Simulation summary

unsupported 5-cation-layer Hf$_{0.5}$Zr$_{0.5}$O$_{2}$ (101) slab cleaved from the tetragonal P42/nmc phase, hkl relative to a 3.6 Å × 3.6 Å × 5.2 Å cell, alternating Hf and Zr cation planes, each surface covered with 1 NH$_{3}$ per 45 Å² cell / r2SCAN+rVV10 (remark: not checked against measurements; the bare film is only metastable; it may have no barrier to the lower form; only metastable) / energy change from the bare film (per NH3 taken up, negative if favorable): -1.382 eV